BeZnTe2 (I-42d), B substituting for Zn, 1 in 8 by HSE06 hybrid DFT (remark: doubtful) → total spin magnetic moment of the cell 0.500 μ_B, largest atomic spin magnetic moment 0.157 μ_B
Mg2Cd3S2Se3 (Cm), Cu substituting for Mg (next to 1 S and 3 Se), 1 in 6 by DFT (PBEsol) (remark: doubtful: it relaxed to a cell whose proportions differ from the given one's by over 8%) → total spin magnetic moment of the cell 0.321 μ_B, largest atomic spin magnetic moment 0.104 μ_B
KMnCl$_{3}$ (P$\bar{1}$), Cr$_{\mathrm{Mn}}$, 1 of 6 replaced by r2SCAN+rVV10 → total spin magnetic moment of the cell 1 μ_B, largest atomic spin magnetic moment 4.385 μ_B
Mg$_{3}$Zn$_{4}$O$_{7}$ (C2/m), neutral v$_{\mathrm{Zn}}$ (site 2 of 2), 28 atoms/cell by r2SCAN+D3(BJ)-ATM → total spin magnetic moment of the cell 2 μ_B, largest atomic spin magnetic moment 0.297 μ_B
Sr3B2O6 (R-3c), Ge substituting for B, 1 in 8 by r2SCAN+D3(BJ)-ATM → total spin magnetic moment of the cell 1 μ_B, largest atomic spin magnetic moment 0.119 μ_B
Zn$_{6}$S$_{5}$Te (R3), neutral v$_{\mathrm{Zn}}$ (site 1 of 4), 24 atoms/cell by WC (remark: doubtful: the moment doesn't fit the electron count, so bands are partly filled on this k-mesh) → total spin magnetic moment of the cell 1.037 μ_B, largest atomic spin magnetic moment 0.194 μ_B
SrBi$_{2}$O$_{6}$ (P$\bar{3}$1m), Zn$_{\mathrm{Bi}}$, 1 of 6 replaced by r2SCAN meta-GGA → total spin magnetic moment of the cell 3 μ_B, largest atomic spin magnetic moment 0.379 μ_B
CdIn$_{2}$O$_{4}$ (I4$_{1}$/amd), Tl$_{\mathrm{Cd}}$, 1 of 4 replaced by BLYP (remark: doubtful) → total spin magnetic moment of the cell 0.110 μ_B, largest atomic spin magnetic moment 0.027 μ_B